Compound; Theory; Remark; E − E(bulk monoclinic P21/c) [meV per cation]
bulk polar orthorhombic (Pmn21) HfO2; one-shot HSE06 on r2SCAN+rVV10 orbitals and geometries; not checked against measurements; 136.2